Calculated properties

At the HISS level, Ra$_2$ZnSeO$_6$ (space group Fm$\bar{3}$m) (constrained to the Ra$_2$ZnTeO$_6$ lattice) (remark: doubtful) shows a computed smallest direct gap of 1.810 eV.

At the r2SCAN meta-GGA level, CsNa$_2$YCl$_6$ (space group R3) shows a computed smallest direct gap of 5.768 eV.

At the evGW@r2SCAN level, tetragonal scheelite bismuth vanadium tetraoxide (space group I4$_1$/a) (-1% isotropic strain within the (001) plane) shows a computed smallest direct gap of 4.155 eV.

At the revPBE0 level, Al$_4$Se$_3$S$_3$ (space group Cm) (+1% [001] uniaxial strain, lateral dimensions fixed) shows a computed smallest direct gap of 3.284 eV.

At the rVV10 level, Sc$_3$AsS$_2$Se$_4$ (space group Cm) shows a computed smallest direct gap of 0.988 eV.

At the sX-LDA level, bismuthinite (bismuth sulphide) (+0.75% isotropic strain within the (100) plane) shows a computed smallest direct gap of 1.706 eV. In the lab, Bi2S3 (Pnma) shows a smallest direct gap of 1.7 eV (electrodeposited film).

At the sX-LDA level, Al$_3$B$_4$N$_7$ (space group R3m) shows a computed smallest direct gap of 5.175 eV.

At the B1WC level, GeSi$_7$ (space group P$\bar{4}$3m) (+1.2% strain applied along the [111] axis) shows a computed smallest direct gap of 1.016 eV.

According to HSEsol, MgCd$_3$SeTe$_3$ (space group P3m1) (+0.75% strain applied along the [11$\bar{2}$0] axis) has a computed smallest direct gap of 1.344 eV, an energy relative to the unstrained cell of 0.235 meV/atom and a uniaxial stress, positive in tension of 0.308 GPa.

According to RS-DDH, SrAlInSnO$_6$ (space group R3) (+2% (11$\bar{2}$0) biaxial strain, out-of-plane dimension fixed) has a computed smallest direct gap of 5.608 eV.

At the HSE06 hybrid DFT level, Ag2Al2Se2TeS (space group P1) (at 4 GPa) shows a computed smallest direct gap of 2.453 eV.

According to PBE0, Pb$_2$Zn$_3$S$_2$Se$_3$ (space group R3m) (constrained to the Hg$_2$Zn$_3$S$_2$Se$_3$ lattice) has a computed smallest direct gap of 2.441 eV.

At the r2SCANh level, MgHgZn$_3$S$_5$ (space group R3m) shows a computed smallest direct gap of 1.997 eV.

At the HSE06 hybrid DFT level, Cs$_2$SnCl$_5$I (space group I4mm) (constrained to the Cs$_2$GeCl$_5$I lattice) shows a computed smallest direct gap of 2.820 eV.

According to DD-r2SCANH, KNaF$_2$ (space group R$\bar{3}$m) has a computed smallest direct gap of 10.13 eV.

At the DFT-LDA level, CsRbK$_2$I$_4$ (space group P2/m) shows a computed smallest direct gap of 3.736 eV.